First-principles data

Formula	Symmetry	Case	Method	Result
CaYAlO4 (calcium yttrium aluminate)	I4mm, no. 107	-	r2SCAN	electron band mass 0.60 m0
nickel cadmium hydride (Ni3CdH)	Pm-3m, no. 221	-	r2SCAN	calculated density 9.32 g/cm^3; energy above the lowest-energy combination of other phases 50 meV atom⁻¹; cohesion energy 3.44 eV per atom; N(EF) 0.89 per eV per atom
sodium thorium antimonide (Na2ThSb2)	P-3m1, no. 164	-	r2SCAN+rVV10	calculated density 5.53 g/cm^3; cohesion energy 3.65 eV per atom
UScC2	R-3m	-	PBEsol	net magnetization 0.00 μB/atom
KSr2TaO5	Immm	-	HSE06	calculated min. direct gap 4.99 eV
BiTa2TeSe3	R3m, no. 160	-	r2SCAN+rVV10	charge-current spin polarization Pj (majority spin positive) 0.0 %; RMS Fermi velocity vF,rms 4.36 10⁵ m/s; smallest principal plasma frequency 2.04 eV; resistivity–mean free path product 26.1 10⁻¹⁶ Ω m²; resistivity × electron MFP, best axis 20.1 10⁻¹⁶ Ω m²; (ρλ)_max (worst axis) 64.4 10⁻¹⁶ Ω m²
ZrNiSiH	P-6m2, no. 187	-	PBEsol	lowest optical phonon frequency at Γ 84 cm-1; maximum zone-center phonon frequency without the nonanalytic correction 862 cm-1
Li-Mg-Bi compound Li2MgBi	Fm-3m, no. 225	-	r2SCAN+rVV10, for the best-conducting or the mean polarisation	ħω at interband Im ε = 1 (best-conducting or mean polarization) 1.31 eV; lowest plasmon energy ħω_p (highest-conductivity or averaged polarization) 1.38 eV
potassium platinum silicide (KPtSi)	Pnma, no. 62	-	PBEsol	calculated density 5.23 g/cm^3; N(EF) 0.29 per eV per atom
Mg2Ti3CuBi3	P63/mcm	-	r2SCAN+rVV10	mean atomic volume 20.5 A^3/atom
VO2(OH) (metavanadic acid)	Cc, no. 9	-	r2SCAN+rVV10	calculated density 3.48 g/cm^3; energy above the lowest-energy combination of other phases 24 meV atom⁻¹; cohesion energy 5.21 eV per atom
thorium gold silicide (ThAuSi)	P-6m2, no. 187	-	linear response in PBEsol	λ 1.26
Sr-Pd-In compound SrPdIn4	Cmcm, no. 63	-	r2SCAN	solar-weighted absorptance of a planar surface 28 %; negative of the ratio of the real to the imaginary part of the permittivity at 300 nm 0.75; spectral reflectance at 300 nm 56 %; visible light transmittance of a film 10 nm thick 24 %
NbCl5 (niobium(V) chloride)	C2/m, no. 12	temperature: 300, bands: hse06, doping: 19	r2SCAN's bands fitted to HSE06's (with spin-orbit coupling)	band gap Eg used in the calculation (HSE06 including spin–orbit interaction, overlap counted as negative) 3.27 eV
tungsten molybdenum sulfide (WMo2S6)	Cm, no. 8	-	r2SCAN+D4	electron band mass 0.64 m0
sodium copper sulfide (NaCuS)	Cmcm, no. 63	-	r2SCAN+rVV10	ΔEf -0.71 eV per atom